Calculated properties

Task: estimate the PBEsol result for FeB-type HfSi in Pnma (remark: doubtful: it includes the strain energy of another functional's geometry).
Answer: formation enthalpy -0.89 eV atom⁻¹
When HfSi (Pnma) is measured, the formation enthalpy is -142 kJ/mol (298 K).

Q: What does LDA give for Bi2SeSI2 in Pmc21?
A: The formation enthalpy is -0.58 eV atom⁻¹.

Q: What does PET-OMAD-S+D3(BJ) (machine-learned potential) give for arsenous iodide in R-3?
A: The formation enthalpy is -0.58 eV atom⁻¹.
Experimentally, it has a formation enthalpy of -58.2 kJ/mol (D0_5, trigonal, 298 K).

Task: estimate the PBEsol result for In2AlAs3 in Pm.
Answer: formation enthalpy -0.27 eV atom⁻¹

Q: What does BLYP give for CrMnB8 in C2/m (remark: doubtful: it includes the strain energy of another functional's geometry)?
A: The formation enthalpy is -0.21 eV atom⁻¹.

Task: estimate the SevenNet-0 (machine-learned potential) result for In3ScO6 in R3.
Answer: formation enthalpy -2.07 eV atom⁻¹

Q: What does PBE give for a two-dimensional structure of ordered Sn0.75Ge0.25C?
A: The formation enthalpy is 1.27 eV atom⁻¹.

Task: estimate the PBEsol result for ordered Ta0.25Nb0.75P in C2.
Answer: formation enthalpy -1.09 eV atom⁻¹

Task: estimate the PET-OMat-S (machine-learned potential) result for ordered Zr0.5Ti0.5N in P-6m2.
Answer: formation enthalpy -1.66 eV atom⁻¹

Q: What does PBEsol give for a two-dimensional structure of ordered Ta0.5Nb0.5SSe in Cm (1 layer thick) (remark: doubtful: it includes the strain energy of another functional's geometry)?
A: The formation enthalpy is -0.98 eV atom⁻¹.

Q: What does vdW-DF-C09 give for a sheet of CdGeI4 in Pm (1 layer) (remark: doubtful: it includes the strain energy of another functional's geometry)?
A: The formation enthalpy is -0.80 eV atom⁻¹.

Task: estimate the r²SCAN result for InAlO3 in R32.
Answer: formation enthalpy -2.48 eV atom⁻¹